Computed values

We ran transition-state theory on RPBE with r2SCAN+rVV10's prefactor on a single Ag adatom on 3% biaxially tensile-strained W(110) (remark: not checked against measurements; only a scale, as the barrier is under 3 kT) and found that its jump rate per path along the easiest diffusion direction at 400 °C is 3e+10 s⁻¹. When an ordered monolayer of the thiol C6H5F9S (R-SH → RS* + H*, R = 1H,1H,2H,2H-perfluorohexyl, H* on a surface anion) on unmodified HfO₂(001) in the monoclinic phase (grafting density 1.9 molecules/nm², 1 per simulation cell) is calculated with BEEF-vdW on rev-vdW-DF2 geometries (remark: not checked against measurements; the surface may rebuild to a lower form; includes a rearrangement of the surface), the ΔE_rxn per molecule (vs uncoated surface + gas, negative if favourable) is -1.71 eV. When NiAl₃ intermetallic (No. 62) (Fe3C-type structure (c < a < b), (110)[001] shear, other stress components relaxed) is calculated with DFT (PBEsol), the true shear stress τ at γ = 14.4% is 8.27 GPa, the true shear stress τ at γ = 14.9% is 5.04 GPa, the true shear stress τ at γ = 15.8% is 5.23 GPa and the true shear stress τ at γ = 17.5% is 5.57 GPa. We ran DFT (PBEsol) on the band of the O-H stretch of OH bonded to Si (the higher in wavenumber of 2 such; one mode per cell) at the reacting site after the step O-HfCl3* + Me2NNH2 → O-HfCl2(NHNMe2)* + HCl (earlier: HfCl4 binds at O-H and loses Cl as HCl) on α-cristobalite SiO2(101) with 4.9 single silanols per nm² (1.6 nm² cell) (remark: not checked against measurements; the product may have lower forms; rough, from few k-points) and found that its total in-plane IR intensity per cell (both components added) is 23 km/mol. We ran HSE06 on r2SCAN geometries on a Zn atom (bonded to 4 O; to 5 O without the defect; 3.36 Å from the defect) at an O vacancy (charge +2; the missing O was bonded to 2 In and 1 Zn; nearest metals In at 2.1 Å, Zn at 2.2 Å, In at 2.3 Å, Zn at 2.6 Å and Zn at 3.2 Å) in a-InZnO (In:Zn = 1:2) (remark: such values missed their lab check; a learned potential made the glass; the sign means little, as η is near 1) and found that its electric quadrupole interaction constant C_Q(⁶⁷Zn) is 16.8 MHz. When the gas-phase ion-pair formation e⁻ + SiCl3(hfac) → SiCl2(hfac)⁺ + Cl⁻ + e⁻ (hfac: hexafluoroacetylacetonato) is calculated with r2SCAN-D4//ωB97X-D3(BJ) (remark: not checked against measurements), the Eth (thermochemical, 0 K) is 6.44 eV. We ran optB88-vdW on rev-vdW-DF2 geometries on an ordered monolayer of C6H6O (R-OH → RO* + ½ H2, R = phenyl) on clean Cu(100) single-crystal surface (grafting density 4.51 molecules/nm², 2 per simulation cell) (remark: this kind of calculation missed its lab check; such changes were mostly too negative; noisy by about 0.05 eV) and found that its ΔWF upon coating is -0.30 eV. We ran HSE06 hybrid DFT on substitutional Y on the Zr site paired with substitutional Y on the Hf site in ordered Hf₀.₅Zr₀.₅O₂ (No. 7) (polar orthorhombic phase, Hf and Zr in alternate (001) planes, charge -1, spin 1/2, about C1 symmetry, nucleus: Hf with 7 O at 2.05 to 2.21 Å, 2.16 Å from the atom with the most spin) (remark: this charge is never the stable one; the isotropic part lacks core polarization) and found that its ¹⁷⁷Hf HFC principal value Aii (lowest in magnitude) is -19.4 MHz, its ¹⁷⁷Hf HFC principal value Aii (second largest in magnitude) is -20.8 MHz and its ¹⁷⁷Hf principal hyperfine coupling constant (largest in magnitude) is -22.0 MHz.